* monoclinic AcAl$_3$CaO$_7$ [P2$_1$, no. 4]: r2SCAN O 2p orbital occupancy per atom 5.2, centroid of the occupied O 2p PDOS (E$_{VBM}$ = 0) -1.86 eV